First-principles data

Calculations on the initial uptake of trichloro(cyclopentadienyl)hafnium with no inhibitor on clean W(110) surface versus an a-SiO₂ surface with 4.1 OH groups per nm² (precursor pressure of 10 Pa) with transition-state theory on optB88-vdW//r2SCAN+rVV10 (no better than guessing on published processes) (remark: r2SCAN+rVV10 missed its lab check on sticking probabilities; first steps on ideal surfaces, not a film's selectivity; one patch of a glass that a learned potential made; the slab has a lower form; this approach missed its lab check on selectivity; uptake on SiO2 may be too low; uptake on W(110) may be too high) yield a log10 of the uptake rate on W(110) over that on SiO2 (150 °C) of 0.2, a log10 of the uptake rate on W(110) over that on SiO2 (250 °C) of 1.0 and a log10 of the uptake rate on W(110) over that on SiO2 (350 °C) of 1.8.